Computed values

Cr2CN (space group #12), 2 + 2 superlattice / DFT (r2SCAN) / mean interatomic distance between nitrogen and its 6 nearest neighbouring atoms: 2.019 Å / mean interatomic distance between carbon and its 6 nearest neighbouring atoms: 2.034 Å
CrTi2HfC2N2 (space group Cm), 4 + 4 superlattice / DFT (PBEsol) / mean interatomic distance between nitrogen and its 6 nearest neighbouring atoms: 2.163 Å / mean interatomic distance between carbon and its 6 nearest neighbouring atoms: 2.138 Å